Simulation summary

Crystal & Method & Transmission coefficient κ (Eckart tunneling, highest TS, 100 °C) & Transmission coefficient κ (Eckart tunneling, highest TS, 200 °C) & Transmission coefficient κ (Eckart tunneling, highest TS, 300 °C) & Transmission coefficient κ (Eckart tunneling, highest TS, 400 °C) \\
\hline
gas-phase reaction Ta(NH2)2Br3 + NH3 → Ta(NH2)3Br2 + HBr & ωB97M-V//ωB97X-D3(BJ) & 1 & 1 & 1 & 1 \\
the gas-phase ligand exchange AlH2(C2H5) + SiH4 → AlH3 + SiH3CH2CH3 & ωB97M-V//ωB97X-D3(BJ) & 1.1 & 1.1 & 1 & 1 \\